Computed values

Ti3Zn in I4/mmm; DFT-r2SCAN; total magnetic moment per atom 0.00 μB/atom
La2FeCo2 in Immm; DFT-r2SCAN; total magnetic moment per atom 0.00 μB/atom
Ni(N2H4)3(NO3)2 in P-3c1; r2SCAN+rVV10; total magnetic moment per atom 0.00 μB/atom
Cr2TiSe4 in Cm; DFT-r2SCAN; total magnetic moment per atom 1.14 μB/atom
CeCu6O8Cl in Fm-3m; DFT-r2SCAN; total magnetic moment per atom 0.06 μB/atom
CeIn2GaCl6 in P21/c; r2SCAN+U; total magnetic moment per atom 0.10 μB/atom
TiCrP in P-62m; DFT-r2SCAN; total magnetic moment per atom 0.09 μB/atom
SrV3O9 in C2221; DFT-r2SCAN; total magnetic moment per atom 0.08 μB/atom
Li3NpBr8 in C2/m; r2SCAN+rVV10; total magnetic moment per atom 0.00 μB/atom
Y6FeGe2 in P-62m; DFT-r2SCAN; total magnetic moment per atom 0.11 μB/atom
Sr2CrSnO6 in C2/m; r2SCAN+U; total magnetic moment per atom 0.20 μB/atom
UPuCl6 in R-3; r2SCAN+U; total magnetic moment per atom 1.00 μB/atom
Zr3Mn6P5 in Pmmn; DFT-r2SCAN; total magnetic moment per atom 0.26 μB/atom
Ag2NiRhO4 in P2/m; r2SCAN+U; total magnetic moment per atom 0.12 μB/atom
VFe4 in I4/m; DFT-r2SCAN; total magnetic moment per atom 1.59 μB/atom
Sc3MnNi8 in R3m; DFT-r2SCAN; total magnetic moment per atom 0.45 μB/atom
Li4ZnReO6 in C2; DFT-r2SCAN; total magnetic moment per atom 0.00 μB/atom
CrNb2Te2Se4 in P1; r2SCAN+rVV10; total magnetic moment per atom 0.00 μB/atom
Fe3Rh12Ga in P4/mmm; DFT-r2SCAN; total magnetic moment per atom 0.24 μB/atom
K4NpO5 in P-1; r2SCAN+U; total magnetic moment per atom 0.00 μB/atom
NaCrSnF6 in P-31c; r2SCAN+U; total magnetic moment per atom 0.33 μB/atom
Na2OsF6 in P-31m; DFT-r2SCAN; total magnetic moment per atom 0.00 μB/atom
PbPtNpO6 in P-31c; DFT-r2SCAN; total magnetic moment per atom 0.00 μB/atom
V3MnGa in C2/m; DFT-r2SCAN; total magnetic moment per atom 0.00 μB/atom